At the r2SCAN+rVV10 level, a surface Mo atom (bonded to 10 Mo, and to O of the adsorbate; 0.1 Å above the adsorbate-free surface's top heavy atom; one of 2 alike) beside the adsorbed product of the step MoO2Cl* → MoO2* + Cl* (earlier: MoO2Cl2 dissociates at its bond to Cl) on bare (110)-oriented molybdenum surface (coverage 0.89 per nm²) (remark: the product may have lower forms) shows a smallest bonded Mo–Mo distance of 2.62 angstrom, a d_max(Mo–Mo) of 3.21 angstrom and a Mo(surface)-O(adsorbate) bond distance of 2.22 angstrom.